Formula	Symmetry	Case	Functional	Remark	Result
SnNb8	I4/mmm, #139	-	DFT-PBEsol	-	D(E) averaged from about 0.4 eV below to about 0.4 eV above EF 1.043 states/eV per atom
PdCs2Te2(100)	Immm, #71	4.1 Å film	hybrid DFT (HSE06)	doubtful: it includes the strain energy of another functional's geometry	surface formation energy 0.37 J/m2
GaZn2Rh(0001)	P6_3/mmc, #194	15.8 Å film	DFT (r2SCAN)	-	workfunction 4.21 eV
Al16Ir7Ti6	Fm-3m, #225	Pd incorporated on the Ir sublattice (Pd_Ir) (site 1 of 2), 1 in 7	vdW-DF-cx	-	D(E) averaged from about 0.4 eV below to about 0.4 eV above EF 0.463 states/eV per atom